Relaxed structures from a DFT study of the aqueous equilibrium [WO2(C2HO4)(C2H2O4)(OH)(H2O)] + C2H2O4 ⇌ [WO2(C2HO4)2(C2H2O4)(H2O)] + H2O; ligand, in any protonation state: oxalate

They can include metastable forms and fragments. Learned potentials proposed many of the starting structures.

A dissolved species (6 C, 6 H, 15 O and 1 W atoms, singlet), relaxed in B3LYP-D4 in a continuum of water:
28
pbc="F F F"
W -0.879 1.1 -0.437
O 0.03 1.765 1.198
C 0.405 2.876 1.748
O 0.122 4.012 1.429
C 1.325 2.608 2.965
O 1.644 1.482 3.291
O 1.731 3.676 3.607
O 1.081 -3.617 2.148
C 0.521 -2.969 1.294
O -0.054 -3.496 0.243
C 0.431 -1.425 1.382
O -0.292 -0.837 0.584
O 1.151 -0.926 2.323
O -1.077 -0.07 -2.051
C -1.269 -1.269 -2.471
O -1.166 -2.317 -1.85
C -1.68 -1.338 -3.968
O -1.887 -2.566 -4.407
O -1.799 -0.358 -4.663
O -2.458 0.88 0.208
O 1.285 0.772 -1.066
O -0.974 2.607 -1.252
H 1.37 4.485 3.187
H -0.457 -2.841 -0.396
H 1.135 0.071 2.448
H -1.735 -3.21 -3.684
H 1.974 1.025 -0.427
H 1.522 -0.117 -1.382

A dissolved species (6 C, 6 H, 15 O and 1 W atoms, singlet), relaxed in B3LYP-D4 in a continuum of water:
28
pbc="F F F"
W -1.127 1.292 -0.358
O -0.217 1.948 1.264
C 0.452 2.971 1.698
O 0.323 4.135 1.385
C 1.519 2.551 2.738
O 1.75 1.386 2.991
O 2.165 3.539 3.308
O 0.804 -3.641 1.79
C 0.08 -2.928 1.138
O -0.8 -3.313 0.237
C 0.095 -1.388 1.274
O -0.723 -0.716 0.654
O 1.02 -0.971 2.066
O -1.401 0.009 -1.889
C -0.776 -0.903 -2.55
O 0.42 -1.163 -2.497
C -1.688 -1.73 -3.492
O -1.052 -2.674 -4.16
O -2.875 -1.531 -3.598
O -2.721 1.189 0.286
O 1.05 0.877 -0.865
O -1.144 2.745 -1.271
H 1.852 4.401 2.961
H -0.801 -4.287 0.154
H 1.08 0.02 2.226
H -0.099 -2.669 -3.932
H 1.668 0.773 -0.121
H 1.145 0.077 -1.438

A dissolved species (6 C, 6 H, 15 O and 1 W atoms, singlet), relaxed in B3LYP-D4 in a continuum of water:
28
pbc="F F F"
W -1.439 0.343 -1.136
O -1.976 1.627 0.255
C -1.89 1.923 1.526
O -2.75 1.703 2.346
C -0.573 2.65 1.912
O 0.271 2.971 1.098
O -0.5 2.871 3.203
O 1.119 -2.31 3.199
C 1.091 -1.337 2.486
O 1.915 -0.31 2.518
C 0.027 -1.159 1.384
O 0.089 -0.215 0.599
O -0.884 -2.076 1.393
O -0.045 -0.633 -2.168
C -0.052 -1.73 -2.878
O -1.023 -2.379 -3.197
C 1.36 -2.187 -3.327
O 2.328 -1.416 -2.866
O 1.508 -3.162 -4.027
O -2.294 -1.072 -0.586
O 0.184 1.831 -1.325
O -2.409 0.922 -2.422
H 0.333 3.333 3.426
H 2.585 -0.433 3.22
H -1.55 -1.881 0.661
H 3.196 -1.745 -3.172
H 0.325 2.352 -0.49
H 1.052 1.518 -1.631

A dissolved species with 12 outer waters (6 C, 30 H, 27 O and 1 W atoms, singlet), relaxed in B3LYP-D4 in a continuum of water:
64
pbc="F F F"
W -1.862 0.561 -0.904
O -1.356 1.883 0.503
C -0.646 2.964 0.591
O -0.39 3.742 -0.308
C -0.123 3.161 2.041
O -0.367 2.305 2.887
O 0.56 4.221 2.317
O -1.996 -2.602 3.786
C -2.001 -2.343 2.602
O -2.407 -3.183 1.683
C -1.52 -0.976 2.067
O -1.304 -0.858 0.868
O -1.41 -0.075 2.979
O -1.684 -1.105 -2.004
C -2.024 -2.354 -1.948
O -2.411 -2.975 -0.969
C -1.967 -3.049 -3.321
O -0.977 -3.85 -3.552
O -2.876 -2.834 -4.114
O -3.464 0.276 -0.318
O 0.276 0.375 -0.98
O -2.102 1.652 -2.207
H 0.754 4.883 1.548
H -2.351 -2.846 0.742
H -1.061 0.827 2.679
H -0.154 -3.751 -2.863
H 0.933 0.861 -0.384
H 0.774 -0.145 -1.68
O 0.553 -1.76 4.967
H 0.723 -0.795 4.91
H -0.393 -1.87 4.76
O 1.499 -0.906 -2.898
H 2.437 -0.675 -2.98
H 1.023 -0.391 -3.616
O 1.352 0.93 4.634
H 0.747 1.556 4.184
H 1.721 1.416 5.388
O -2.472 -0.056 -5.048
H -2.652 -0.056 -6
H -2.697 -0.959 -4.755
O 0.184 0.683 -4.571
H -0.76 0.435 -4.698
H 0.184 1.509 -4.037
O 0.468 3.081 -3.087
H 0.084 3.167 -2.194
H 1.411 3.273 -2.967
O 0.665 -3.866 0.518
H -0.272 -3.991 0.728
H 1.013 -3.264 1.226
O 1.882 1.7 0.546
H 2.329 1.157 1.246
H 2.59 2.151 0.062
O 2.907 0.175 2.515
H 2.458 0.477 3.344
H 3.858 0.226 2.693
O 0.994 -3.488 -2.117
H 1.217 -2.553 -2.341
H 0.869 -3.543 -1.13
O 1.728 -2.364 2.503
H 2.191 -1.508 2.373
H 1.278 -2.252 3.372
O 1.125 5.973 0.548
H 0.824 5.545 -0.272
H 2.085 6.076 0.449

A dissolved species with 12 outer waters (6 C, 30 H, 27 O and 1 W atoms, singlet), relaxed in B3LYP-D4 in a continuum of water:
64
pbc="F F F"
W -2.166 0.868 -1.177
O -2.236 1.84 0.547
C -1.586 2.864 1.041
O -2.019 3.994 1.102
C -0.218 2.513 1.662
O -0.142 1.53 2.401
O 0.771 3.301 1.431
O -1.719 -3.484 2.297
C -1.648 -2.888 1.242
O -1.816 -3.47 0.084
C -1.37 -1.373 1.181
O -1.324 -0.821 0.084
O -1.205 -0.818 2.327
O -1.471 -0.269 -2.68
C -1.157 -1.478 -2.985
O -1.383 -2.493 -2.344
C -0.383 -1.559 -4.333
O -0.359 -2.712 -4.936
O 0.19 -0.577 -4.776
O -3.682 0.048 -0.975
O -0.068 1.333 -1.032
O -2.539 2.211 -2.192
H 0.646 4.05 0.641
H -1.697 -2.874 -0.709
H -0.933 0.158 2.276
H -0.882 -3.48 -4.504
H 0.595 0.727 -0.536
H 0.358 1.542 -1.914
O 1.65 -0.082 0.162
H 2.608 0.137 0.092
H 1.554 -1.032 0.414
O -1.651 -4.771 -4.079
H -1.148 -5.586 -4.24
H -1.733 -4.706 -3.113
O 3.486 2.519 2.08
H 4.011 3.278 2.376
H 2.602 2.878 1.862
O -0.455 4.139 -2.659
H -1.279 3.65 -2.465
H 0.114 3.45 -3.059
O 2.165 0.65 3.77
H 2.841 1.182 3.305
H 1.333 0.957 3.354
O 1.961 -2.114 3.603
H 2.075 -1.135 3.657
H 1.124 -2.305 4.086
O 4.263 0.753 0.132
H 4.086 1.466 0.792
H 4.51 1.217 -0.682
O 1.233 -2.598 1.047
H 1.536 -2.483 1.988
H 1.76 -3.326 0.688
O -4.244 -1.571 1.272
H -4.131 -1.058 0.446
H -4.608 -2.42 0.982
O 0.595 4.979 -0.353
H 1.496 5.273 -0.566
H 0.209 4.632 -1.213
O -0.506 -2.715 4.749
H -0.996 -2.936 3.929
H -0.509 -3.533 5.269
O 0.945 1.781 -3.434
H 1.912 1.76 -3.491
H 0.633 0.987 -3.925
